DFT results

K2CeF6 in P-62m
functional: r2SCAN+rVV10
enthalpy of formation: -3.69 eV atom⁻¹

Ti4NbN5 in R-3m
functional: r²SCAN
magnetic moment: 0.00 μ_B/atom